Simulation summary

| Compound | Space group | Case | Theory | Remark | Result |
|---|---|---|---|---|---|
| pristine Au(111) surface | - | etch step Cl2(g) → Cl (on 2 Au) + Cl (on 3 Au) (Cl2 breaking its Cl-Cl bond), simulation cell with a 1.16 nm² cross-section parallel to the surface | r2SCAN+rVV10 | a structure isn't fully relaxed | change in activation energy on including zero-point energy, with the barrier taken from the path's initial configuration 0.00 eV; zero-point correction to the apparent activation barrier, measured from the separated reactants -0.01 eV |
| silicon carbide (SiC) | P6₃mc | P_C at the C core of the vacancy-type Frank partial dislocation, 4H polytype, b = 1/4[0001], u = ⟨11-20⟩, stacking-fault plane (0001), lowest-energy core model found, linear defect density 1 per 12.3 Å | r2SCAN meta-GGA | this method missed its lab check in Si | binding energy to the dislocation in charge state +1 (positive = attractive) 2.39 eV |
| AlSb (F-43m) with C replacing 3.12% of the Al atoms (5.4×10²⁰ cm⁻³) | - | neutral dopant repeated periodically, cell clamped at the dopant-free r2SCAN+rVV10 lattice, SO coupling ignored | TASK on r2SCAN geometries | not checked against measurements | C-projected weight of the conduction-band edge 8.2 %; Ec(minority spin) − Ec(majority spin) 0.076 eV |
| cubic yttrium oxide | Ia3̄ | pair made of substitutional silicon on the yttrium site and a hydrogen interstitial, charge +1, spin 1/2, on the Y site with 6 O at a mean 2.28 Å, about C1 symmetry, nucleus: O with 1 Si at 1.67 Å and 3 Y at 2.36 to 2.54 Å, 1.67 Å from the atom with the most spin | HSE06 hybrid DFT | this charge is never the stable one | oxygen-17 hyperfine interaction tensor eigenvalue closest to zero -42.2 MHz; principal component of A(¹⁷O) with the second-largest magnitude -42.8 MHz; ¹⁷O principal hyperfine coupling constant (largest in magnitude) -73.7 MHz; core-polarisation term of the isotropic ¹⁷O HFCC 7.58 MHz |
| Ta diffusion along the (10-13)[1-210] symmetric tilt grain boundary in hcp Ru | - | - | r2SCAN meta-GGA | this method missed its lab check | Ta_Ru–V_Ru pair migration barrier along [12̄10] 1.47 eV; Ta_Ru–V_Ru pair migration barrier along [303̄2̄] 3.05 eV |
| amorphous In-Ga oxide (In:Ga = 1:5) | - | 12 In atoms, defect-free, quenched sample 6 | LAK on r2SCAN geometries | such values missed their lab check, which had only other elements; a learned potential made the glass | avg. ¹¹⁵In QCC magnitude (C_Q, all sites) 207 MHz; mean absolute value of C_Q (e²qQ/h) for ¹¹⁵In in the 5 InO5 polyhedra 239 MHz; mean absolute value of C_Q (e²qQ/h) for ¹¹⁵In in the 7 InO6 polyhedra 183 MHz |
| bare AlN(10-10) | - | surface Al atom (bonded to 3 N, and to C of the adsorbate; level with the adsorbate-free surface's top heavy atom) beside intact adsorbed CF2, coverage 1.08 per nm² | PBEsol ΔSCF on r2SCAN+rVV10 geometries | its lab check passed, but had no case like this; its calibration, in a metal, may not carry over; at best metastable, as a reacted form is lower | Al 2p3/2 core ionization energy (relative to the vacuum level of the surface with no adsorbate, calibrated using one experimental peak) 77.48 eV |
| HBr adsorbed on α-cristobalite SiO2(101) with 4.9 NH2 per nm² | - | coverage 0.61 per nm², reacted: split into Br (unbound) and H (on N), 1 Br-H bond opened | r2SCAN+rVV10 | not checked against measurements; the surface is metastable, as it has a lower form; other products may be lower | reactive adsorption energy from the gas (negative if exothermic) -0.97 eV |